Calculated properties

## β-FeB in Pnma, spins ferromagnetic
PBE results
magnetic moment per atom: 0.57 μB/atom
lab value: FeB (Pnma): saturation moment per atom 0.56 μB (extrapolated to 0 K)

## SrCaZrTiO6 in I-4, under uniaxial strain of -2% in the [100] direction
LDA results
mean atomic volume: 11.9 Å3/atom

## SrN2 in I4/mmm
r²SCAN results
mean density of states in a window of roughly ±0.2 eV centred on E_F: 0.501 states/eV per atom
Fermi-surface average of v_F: 5.217 10⁵ m/s

## willemite-II Si3N4 in I-43d
PBE+D3 results
remark: doubtful
directionally averaged hole effective mass (harmonic mean): 1.356 m0

## Cr2S3 in R-3, on the lattice of Cr2Se3
LDA results
highest spin magnetic moment among all atomic sites: 3.008 Bohr magnetons
lab value: unstrained Cr2S3 (β, R-3): ordered moment 1.36 μB (for Cr, 4.2 K, Cr II site)

## YInGa4Al2N8 in Pm
PBE0@PBE results
computed minimum direct band gap: 3.301 eV

## Hf2Zr3C5 in R-3m, +1% equibiaxial strain in (10-10)
PET-OMat-S (machine-learned potential) results
mean atomic volume: 13.0 Å3/atom

## SnMoS4 in P-6m2, +1% equibiaxial strain in (0001)
PBE+D3(BJ) results
remark: without LO-TO splitting
ω_max(Γ): 419 cm^-1

## In2GeSiO7 in Cm
PBEsol results
average electron effective mass: 0.30 m0

## Pt2Pd3Ge2Si3 in P3m1
PBEsol results
mean density of states in a window of roughly ±0.2 eV centred on E_F: 0.382 states/eV per atom

## In8WSSe6 in P3m1, pressure: 1 GPa
r²SCAN+rVV10 results
mean density of states in a window of roughly ±0.4 eV centred on E_F: 0.234 states/eV per atom

## wurtzite SiGe in P63mc, +1% equibiaxial strain in (0001)
PET-OMat-S (machine-learned potential) results
mean atomic volume: 22.3 Å3/atom